Calculated properties

Crystal  Space group  Case  Method  Remark  Result
GeSi3O8  P3, No. 143  at p = 1.5 GPa  r²SCAN  -  hole conductivity effective mass (directional harmonic mean) 1.914 m₀
MgGe2ZnO4  P3m1, No. 156  -  PBE  -  hole conductivity effective mass (directional harmonic mean) 3.436 m₀
cubic Y2O3  Ia-3  +1.2% biaxial strain in the (001) plane  PBEsol  doubtful  hole conductivity effective mass (directional harmonic mean) 1.990 m₀
ZnCd2WN4  Pc, No. 7  +1.5% biaxial strain parallel to (001), zero out-of-plane strain  r²SCAN  -  hole conductivity effective mass (directional harmonic mean) 1.285 m₀; average in-plane normal stress (+ tensile, − compressive) 4.321 GPa